crystal & space group & system & theory & net spin on the atom (in its Voronoi cell) [electrons] \\
\hline
monoclinic ZrO2 & P21/c & F on O's site next to Ti on Zr's site, charge 0, spin 1/2, on the O site with 3 Zr at a mean 2.09 Å, about C1 symmetry, nucleus: Zr with 7 O at 2.07 to 2.26 Å, 3.41 Å from the atom with the most spin & PBEsol on HSE06 geometries & 0.015 \\